Calculated properties

Formula, Space group, Theory, Result
Ca2 Ge3 Pd2, Cmcm, r2SCAN, net magnetization 0.00 μB/atom
CsLi4Mg2V3Si12O36, C2, r2SCAN, V/N 13.2 Å^3/atom